Q: What does r2SCAN+rVV10 with HSE06 band edges give for a substitutional bromine impurity at the sulfur site (Br_S) in CsCuS4 (P212121, #19) (site 4a at 0.18 0.9 0.1)?
A: The ZPL energy for electron capture by the 0 charge state is 1.50 eV, the Franck-Condon shift dFC for capture of an electron by a center of charge 0 is 0.23 eV, the ⟨ħω⟩ (e⁻ capture, initial q = 0) is 23 meV, the S (Huang–Rhys, lower bound) for e⁻ capture at q = 0 is 10.3, the classical barrier height Eb for radiationless electron capture at defect charge 0 is 1.72 eV and the PL peak position for radiative electron capture by the 0 charge state is 1.27 eV.

Q: What does r2SCAN with HSE06 band edges give for a substitutional nitrogen impurity at the oxygen site (N_O) in BiB2O4F (P32, #145) (site 3a at 0.15 0.35 0.6)?
A: The ZPL energy for electron capture by the 0 charge state is 3.91 eV, the Franck-Condon shift dFC for capture of an electron by a center of charge 0 is 1.29 eV, the ⟨ħω⟩ (e⁻ capture, initial q = 0) is 80 meV, the classical barrier height Eb for radiationless electron capture at defect charge 0 is 1.33 eV, the PL peak position for radiative electron capture by the 0 charge state is 2.62 eV and the FWHM at 300 K of the luminescence from electron capture by a centre of charge 0 is 0.79 eV.

Q: What does HSE06 give for a silicon antisite on the nitrogen site (Si_N) in alpha-Si3N4 (P31c, #159) (site 2a at 0 0 0.29) (remark: further charges may be stable)?
A: The zero-phonon line (ZPL) for hole capture at q = -1 is 4.30 eV, the lattice relaxation energy for hole capture by the -1 charge state is 0.80 eV, the average phonon energy for hole capture in charge state -1 is 88 meV, the lower limit of the Huang-Rhys parameter for hole capture at q = -1 is 9.1, the classical hole capture barrier from the configuration coordinate diagram (initial charge -1) is 3.84 eV and the emission maximum assuming radiative hole capture by a center of charge -1 is 3.50 eV.

Task: estimate the r2SCAN with HSE06 band edges result for Mg on Ga's site in InGaO3 (R-3) (remark: further charges may be stable).
Answer: ZPL energy for electron capture by the 0 charge state 2.45 eV, Franck-Condon shift dFC for capture of an electron by a center of charge 0 1.06 eV, ⟨ħω⟩ (e⁻ capture, initial q = 0) 48 meV, S (Huang–Rhys, lower bound) for e⁻ capture at q = 0 22.1, classical barrier height Eb for radiationless electron capture at defect charge 0 0.45 eV and PL peak position for radiative electron capture by the 0 charge state 1.38 eV